According to DFT-r2SCAN, GeNi5P [P4/mmm] has an Im ε_inter at ħω = 3 eV of 8.3 and an Im ε_inter at ħω = 5 eV of 7.5.
At the DFT-r2SCAN level, AlNb6Ru [Pm-3] shows an Im ε_inter at ħω = 3 eV of 20 and an Im ε_inter at ħω = 5 eV of 11.
According to DFT-r2SCAN, Ge2LaZn2 [P4/nmm] has an Im ε_inter at ħω = 0.5 eV of 32, an Im ε_inter at ħω = 0.75 eV of 36, an Im ε_inter at ħω = 1 eV of 35, an Im ε_inter at ħω = 1.25 eV of 28, an Im ε_inter at ħω = 1.5 eV of 30 and an Im ε_inter at ħω = 2 eV of 28.
At the DFT-r2SCAN level, Al2Ga2Mg3 [Immm] shows an Im ε_inter at ħω = 3 eV of 11 and an Im ε_inter at ħω = 5 eV of 2.0.
At the DFT-r2SCAN level, S4Y3 [I4/mmm] shows an Im ε_inter at ħω = 3 eV of 2.3 and an Im ε_inter at ħω = 5 eV of 5.3.
According to DFT-r2SCAN, AgPdZn4 [Cmmm] has an Im ε_inter at ħω = 3 eV of 10 and an Im ε_inter at ħω = 5 eV of 4.8.
According to DFT-r2SCAN, AlMg14Sb [P-6m2] has an Im ε_inter at ħω = 0.5 eV of 175, an Im ε_inter at ħω = 0.75 eV of 113, an Im ε_inter at ħω = 1 eV of 80, an Im ε_inter at ħω = 1.25 eV of 55, an Im ε_inter at ħω = 1.5 eV of 38 and an Im ε_inter at ħω = 2 eV of 18.
At the DFT-r2SCAN level, CSb2ScY3 [Immm] shows an Im ε_inter at ħω = 3 eV of 12 and an Im ε_inter at ħω = 5 eV of 9.5.